RuNbZr2N4 (Pmm2) by PET-OMat-S (machine-learned potential) => ΔE_f -1.01 eV atom⁻¹
AgPd5Al4 (P4/mmm) by GGA-PBEsol => ΔE_f -0.78 eV atom⁻¹
Rb2In2SiGe3O12 (P1) by SevenNet-0 (machine-learned potential) => ΔE_f -1.88 eV atom⁻¹
SrBa (Pmmn) by r2SCAN meta-GGA => ΔE_f 0.02 eV atom⁻¹
ScNbGa (P4/nmm) by r2SCAN meta-GGA => ΔE_f -0.50 eV atom⁻¹
BaZrAs2O8 (P-3) by MS0 => ΔE_f -2.37 eV atom⁻¹
PtZrSSe3 (P3m1) by r2SCAN+D3(BJ) => ΔE_f -1.08 eV atom⁻¹
Ti2NbC (C2/m) by MACE-MPA-0 (machine-learned potential) => ΔE_f -0.47 eV atom⁻¹
NaLaYAg (P4mm) by DFT-LDA => ΔE_f 0.00 eV atom⁻¹
La2Mg3Ca (P4/mmm) by HSE06 hybrid DFT (remark: doubtful: it includes the strain energy of another functional's geometry) => ΔE_f -0.14 eV atom⁻¹
TlNa2PO4 (Imm2) by r2SCAN meta-GGA => ΔE_f -2.06 eV atom⁻¹
SnCuAsTe (R3m) by TM => ΔE_f -0.03 eV atom⁻¹